Computed values

reaction HCl* → Cl* + H* on Si-terminated IrSi(011) (axes b < a < c) precovered with 5.1 OH per nm², slab cell with a surface area of 1.57 nm² by RPBE//rev-vdW-DF2 -> activation barrier from the adsorbed reactant 0.34 eV, reverse activation barrier from the separately adsorbed products 0.67 eV, energy of the transition state less that on the clean surface, both relative to the gas 0.09 eV
reaction MoCp(CO)(NO)* → Mo(CO)(NO)* + (Cp)* on Mo(111) by rev-vdW-DF2 (remark: this method missed its lab check; DFT didn't follow the whole path) -> activation barrier from the adsorbed reactant 1.20 eV
RuH2(PF3)4* → RuH2(PF3)3* + PF3* on RuAl(100) with Al termination and a CH3CH(CH2)CH3 precoverage of 1.9 per nm², slab cell with a surface area of 1.61 nm² by optB88-vdW//rev-vdW-DF2 (remark: the same calculation in rev-vdW-DF2 missed its lab check on clean surfaces' barriers; an adsorbed state may be short-lived; further bonds break past the saddle) -> activation barrier from the adsorbed reactant 0.50 eV
CHCHCCHCH* → CHCHCCHC* + H* on the Al-terminated NiAl(100) surface by RPBE//rev-vdW-DF2 -> activation barrier from the adsorbed reactant 2.26 eV